First-principles data

Within HSE06@PBE, monoclinic Ge$_2$BiSbS$_5$ [Cm, monoclinic] is found to have a computed bandgap energy of 0.70 eV.
orthorhombic Bi$_3$N$_5$ [Imm2, orthorhombic] was studied in r²SCAN, where its cell volume per atom equals 15.0 Å³ per atom.
Within PET-OMat-S (machine-learned potential), orthorhombic Co$_2$Al$_{13}$Cd [Amm2, orthorhombic] (remark: doubtful: it relaxed to a cell whose proportions differ from the given one's by over 8%; without LO-TO splitting) is found to have an ω$_{max}$(Γ) of 393 1/cm.
trigonal SbBP$_2$ [P3m1, trigonal] (cell parameters taken from AlBP$_2$) was studied in PBEsol (remark: doubtful), where its mean carrier speed at the Fermi energy equals 5.753 10⁵ m/s.
Within r²SCAN, a free-standing 2D crystal of ScSb$_3$Se$_3$Te$_3$ is found to have a valence band maximum below the vacuum level of 5.28 eV.
Within r2SCAN+SOC, hexagonal Ti$_3$Al$_3$C$_5$ [P6$_3$/mmc, hexagonal] is found to have a formation energy from the elements of -0.65 eV atom⁻¹.
Within WC, a free-standing 2D crystal of TiTe$_2$ (remark: without LO-TO splitting) is found to have an ω$_{max}$(Γ) of 264 1/cm.
Within PBEsol, BaSrTi2O6 [P4/mmm] is found to have an electron effective mass of 0.56 m₀.